Simulation summary

Compound	Symmetry	System	Theory	Cell volume per atom [Å³ per atom]
MgTl2ZnF6	Fm-3m	-	AM05+U	13.5
Pd$_{5}$Pt$_{3}$	R$\bar{3}$m	-	EAM (force field)	14.7
AlInZnZr	Pmmm	-	DFT-LDA	17.5
HfScP$_{2}$	C2/m	-	r2SCAN meta-GGA	18.2
GaTi$_{4}$O$_{2}$S	P$\bar{6}$m2	-	r2SCAN+rVV10	12.3
Rh$_{5}$Mo$_{3}$	Amm2	-	HISS+SOC	13.9
Cd3Mg2SeTe4	I-4m2	at 2 GPa	GGA-PBEsol	30.8
SnCsBr$_{3}$	I4/mcm	-	SCAN+rVV10	38.1